At the MACE-MPA-0 (machine-learned potential) level, TaCu2Co3Al3 [Amm2] shows a bulk modulus B0 of 144 GPa.
At the PET-OMat-S (machine-learned potential) level, Mg2Rh2Zn [P4/mbm] shows a bulk modulus B0 of 98 GPa.
According to MACE-MPA-0 (machine-learned potential), RbNaCuP [P21/m] has a bulk modulus B0 of 18 GPa.
At the GGA-PBEsol level, Al2Ni3Zn [P4/mmm] shows a bulk modulus B0 of 172 GPa.